Calculated properties

SrLaAuSTe<sub>2</sub> (Cmcm) by DFT-PBEsol (remark: without LO-TO splitting) -> highest Γ-point phonon frequency 240 1/cm
ScInTeS<sub>5</sub> (P1) by DFT-r2SCAN (remark: without LO-TO splitting) -> highest Γ-point phonon frequency 385 1/cm
TiTaNbIr (F-43m), -1.5% biaxial strain in the (001) plane by DFT-PBEsol (remark: without LO-TO splitting) -> highest Γ-point phonon frequency 271 1/cm
K6OTe2 (Fm-3m) by DFT-PBEsol (remark: without LO-TO splitting) -> highest Γ-point phonon frequency 333 1/cm
PdNiIn<sub>3</sub> (P3m1) by PET-OMat-S (machine-learned potential) (remark: without LO-TO splitting) -> highest Γ-point phonon frequency 195 1/cm
Ti<sub>2</sub>InN (R-3m), on the lattice of Hf2InN by MACE-MPA-0 (machine-learned potential) (remark: without LO-TO splitting) -> highest Γ-point phonon frequency 448 1/cm
MgNbIrZn (F-43m) by optB88-vdW (remark: without LO-TO splitting) -> highest Γ-point phonon frequency 293 1/cm
ordered Hf<sub>0.5</sub>Zr<sub>1.5</sub>CN (Pmmm) by DFT-PBEsol (remark: without LO-TO splitting) -> highest Γ-point phonon frequency 637 1/cm
WRuPtNi (I-4m2) by DFT-PBEsol (remark: without LO-TO splitting) -> highest Γ-point phonon frequency 221 1/cm
ordered Cd<sub>0.6</sub>Mg<sub>0.4</sub>Se<sub>0.2</sub>Te<sub>0.8</sub> (I-4m2), at 2 GPa by DFT-PBEsol (remark: without LO-TO splitting) -> highest Γ-point phonon frequency 277 1/cm
KMg<sub>4</sub>SbBi<sub>2</sub> (P4/mmm) by WC (remark: without LO-TO splitting) -> highest Γ-point phonon frequency 266 1/cm
D022 TaAl3 (I4/mmm), +2% biaxial strain in the (001) plane, other dimensions held by EAM (force field) (remark: without LO-TO splitting) -> highest Γ-point phonon frequency 250 1/cm
NbTiMo<sub>4</sub> (Cmm2) by DFT-r2SCAN (remark: without LO-TO splitting) -> highest Γ-point phonon frequency 255 1/cm
In<sub>2</sub>GaAsSb<sub>2</sub> (P3m1), -0.75% biaxial strain in the (0001) plane by SG4 (remark: without LO-TO splitting) -> highest Γ-point phonon frequency 216 1/cm
MgZnGe (F-43m) by GAM (remark: without LO-TO splitting) -> highest Γ-point phonon frequency 209 1/cm
ordered PbGeS<sub>0.5</sub>Te<sub>1.5</sub> (R3m), +3.6% biaxial strain in the (0001) plane by PET-OMat-S (machine-learned potential) (remark: without LO-TO splitting) -> highest Γ-point phonon frequency 181 1/cm
ZrTaSnSe<sub>6</sub> (P3m1) by rVV10 (remark: without LO-TO splitting) -> highest Γ-point phonon frequency 253 1/cm
ScTiFe4 (F-43m) by DFT-r2SCAN (remark: doubtful; without LO-TO splitting) -> highest Γ-point phonon frequency 365 1/cm
CsNaPdH2 (I4mm), +1.5% biaxial strain in the (001) plane, other dimensions held by r²SCAN+D3(BJ)-ATM (remark: without LO-TO splitting) -> highest Γ-point phonon frequency 1766 1/cm
Mn2GaSi (P4/mmm) by PET-OMat-S (machine-learned potential) (remark: without LO-TO splitting) -> highest Γ-point phonon frequency 345 1/cm
ZnMnSn (P4/nmm) by DFT-HSE06 (remark: not the ground state; without LO-TO splitting) -> highest Γ-point phonon frequency 201 1/cm
MgCd<sub>2</sub>Zn<sub>3</sub>Te<sub>6</sub> (Pmm2) by DFT-r2SCAN (remark: without LO-TO splitting) -> highest Γ-point phonon frequency 289 1/cm
ZrTiTe4 (P2/m), +1.2% biaxial strain in the (100) plane by DFT (LDA) (remark: without LO-TO splitting) -> highest Γ-point phonon frequency 249 1/cm
LiCa<sub>2</sub>AgBr<sub>6</sub> (R3) by r²SCAN+D4 (remark: without LO-TO splitting) -> highest Γ-point phonon frequency 235 1/cm